We ran transition-state theory on HSE06-D3(BJ)//r2SCAN+rVV10 on (benzene)(1,3-cyclohexadiene)ruthenium adsorbed on a full inhibitor layer of acetic acid (bound by AcOH + OH* → C2H3O2* + H2O; 0.7 per nm²) on methylated amorphous SiO2 with 2.8 Si-CH3/nm² and 1.4 OH/nm² (model of SiOCH) (slab cell with a surface area of 1.45 nm²) (remark: not checked against measurements; one patch of a glass that a learned potential made; the slab may have a lower form; with estimated vibrations) and found that its lg(k_des/s⁻¹), molecular desorption, T = 150 °C is 10.9 and its lg(k_des/s⁻¹), molecular desorption, T = 250 °C is 12.2.